interstitial O near the interface of amorphous Al2O3 on amorphous InGaZn4O7, 1.4 Å into the amorphous Al2O3 from interface 2, bonded to 2 Al + 1 In at charge +1, bonded to 2 Al + 1 In at charge -2 by TASK (remark: one site in one model; the glass itself may hold the carrier; the defect moves or rebonds away from this site; its depth differs with its charge; the same calculation in HSE06 missed its lab check) → transition level above valence band of amorphous InGaZn4O7 (0/-2) 0.48 eV
O vacancy with extra NH, near the a-HfO$_2$/a-InGaZn$_4$O$_7$ interface, 0.6 Å into the amorphous InGaZn4O7 from interface 1 by r²SCAN (remark: one site in one model; a metastable level in HSE06; the glass itself may hold the carrier; the same calculation in HSE06 missed its lab check) → transition level above valence band of amorphous InGaZn4O7 (+1/0) 0.03 eV